Computed values

ScSr2PO6 [Fm-3m, #225] by TASK (remark: doubtful) => m_h* (harmonic average over directions) 1.227 m_0
Ca4AsBiO [I4mm, #107] by HLE16 => m_h* (harmonic average over directions) 0.365 m_0